Simulation summary

| compound | space group | system | functional | remark | result |
|---|---|---|---|---|---|
| ZnTe (zinc telluride) | - | substitutional Si impurity at the Zn site | DD-RSH-CAM | - | distance from the Si atom to its nearest neighbour, Te (charge +2) 2.54 Å; displacement of the Si atom from the lattice site (charge +2) 0.00 Å; distance from the Si atom to its nearest neighbour, Te (charge +1) 2.62 Å; displacement of the Si atom from the lattice site (charge +1) 0.10 Å; distance from the Si atom to its nearest neighbour, Te (charge 0) 2.64 Å; displacement of the Si atom from the lattice site (charge 0) 1.84 Å |
| monoclinic arsenic(III) telluride | - | substitutional Si impurity at the As site, 4i Wyckoff site, 6 Te neighbours, mean distance 2.87 Å | DFT-HSE06 | - | distance from the Si atom to its nearest neighbour, Te (charge +1) 2.63 Å; displacement of the Si atom from the lattice site (charge +1) 0.08 Å; distance from the Si atom to its nearest neighbour, Te (charge 0) 2.66 Å; displacement of the Si atom from the lattice site (charge 0) 0.06 Å; distance from the Si atom to its nearest neighbour, Te (charge -1) 2.72 Å; displacement of the Si atom from the lattice site (charge -1) 0.12 Å |
| trigonal Te | P3121 | interstitial Si | DD-RSH-CAM | - | distance from the Si atom to its nearest neighbour, Te (charge +2) 2.54 Å; distance from the Si atom to its nearest neighbour, Te (charge 0) 2.50 Å |
| Si_Mo defect in a free-standing 2H-MoTe2 monolayer | - | - | DFT-HSE06 | such sites, shapes and spins missed their lab check | distance from the Si atom to its nearest neighbour, Te (charge +2) 2.59 Å; Bader charge of the Si atom (charge +2) 0.54 e; distance from the Si atom to its nearest neighbour, Te (charge +1) 2.57 Å; Bader charge of the Si atom (charge +1) 0.60 e; distance from the Si atom to its nearest neighbour, Te (charge 0) 2.57 Å; Bader charge of the Si atom (charge 0) 0.58 e |